Calculated properties

Formula; Symmetry; Case; Functional; Result
BrCl4Cs; I4/mcm, tetragonal; -; r²SCAN+rVV10 with independent particles and HSE06's gap; "independent-particle electronic dielectric constant 3.85; V-number 10.9; polarization anisotropy of the absorption onset 0.00 eV; α(589 nm) 0.00 per μm"
HgInGaSe2 (mercury indium gallium selenide); Pmn21, orthorhombic; -; r²SCAN+rVV10 with independent particles and HSE06's gap; "independent-particle electronic dielectric constant 7.92; polarization anisotropy of the absorption onset 0.72 eV; theoretical maximum solar cell efficiency for a film 500 nm thick 24.4 %; α(589 nm) 1.98 per μm"
Nb2TeSI2; Imm2; gap: G0W0, wavelength: 1064, thickness: 500; r²SCAN+rVV10 with independent particles and G0W0's gap; independent-particle electronic dielectric constant 11.68
BaCdHSb; P3m1, trigonal; -; r²SCAN with independent particles and r²SCAN's gap; "independent-particle electronic dielectric constant 10.21; polarization anisotropy of the absorption onset 0.27 eV"
As5Ge2InZn2; C2221, orthorhombic; -; r²SCAN+rVV10 with independent particles and HSE06's gap; "independent-particle electronic dielectric constant 12.20; polarization anisotropy of the absorption onset 0.04 eV; theoretical maximum solar cell efficiency for a film 100 nm thick 17.9 %; α(589 nm) 15.49 per μm"
Cl4F4Si3; P1, triclinic; -; r²SCAN+rVV10 with independent particles and HSE06's gap; "independent-particle electronic dielectric constant 2.86; V-number 8.1; polarization anisotropy of the absorption onset 2.46 eV; theoretical maximum solar cell efficiency for a film 500 nm thick 5.6 %; α(589 nm) 0.00 per μm"
In3O4P; P63, hexagonal; -; r²SCAN+rVV10 with independent particles and HSE06's gap; "independent-particle electronic dielectric constant 7.69; polarization anisotropy of the absorption onset 0.01 eV; theoretical maximum solar cell efficiency for a film 500 nm thick 8.8 %; α(589 nm) 17.97 per μm"
MgInGaTe4 (magnesium indium gallium telluride); I-4, tetragonal; -; r²SCAN+rVV10 with independent particles and r²SCAN+rVV10's gap; "independent-particle electronic dielectric constant 8.52; polarization anisotropy of the absorption onset 0.25 eV"
NaTaN2 (sodium tantalum nitride); R-3m, rhombohedral; -; r²SCAN+rVV10 with independent particles and HSE06's gap; "independent-particle electronic dielectric constant 7.39; polarization anisotropy of the absorption onset 0.27 eV; theoretical maximum solar cell efficiency for a film 500 nm thick 3.9 %; α(589 nm) 0.00 per μm"
SrAsH; R3m; -; r²SCAN with independent particles and r²SCAN's gap; "independent-particle electronic dielectric constant 6.61; polarization anisotropy of the absorption onset 0.09 eV"
dipotassium ditelluride (KTe); P63/mmc, hexagonal; gap: HSE06, wavelength: 589, thickness: 500; PBE with independent particles and HSE06's gap; independent-particle electronic dielectric constant 4.89
Ca3PSb; Pm-3m, cubic; -; r²SCAN+rVV10 with independent particles and HSE06's gap; "independent-particle electronic dielectric constant 9.69; polarization anisotropy of the absorption onset 0.00 eV; α(589 nm) 20.75 per μm"